With r2SCAN, we obtain for an Al_{Si} center in Rh1 Si1 (Pnma) (remark: not checked against measurements) a formation energy above that of the most favorable Al site, at the Rh-rich extreme where the formation energy of a native defect falls to zero of 0.00 eV, a formation energy above that of the most favorable Al site, at the Si-rich extreme where the formation energy of a native defect falls to zero of 1.31 eV and a formation energy relative to the most stable Al site, at the midpoint of the chemical potential range of 0.00 eV.

Calculations on an Al_{Ti} center in Si2 Ti1 (Fddd) (with a the shortest axis and c the longest) with RPBE (remark: not checked against measurements) yield a formation energy above that of the most favorable Al site, at the Ti-rich extreme where the formation energy of a native defect falls to zero of 3.33 eV, a formation energy above that of the most favorable Al site, at the Si-rich extreme where the formation energy of a native defect falls to zero of 0.00 eV and a formation energy relative to the most stable Al site, at the midpoint of the chemical potential range of 0.81 eV.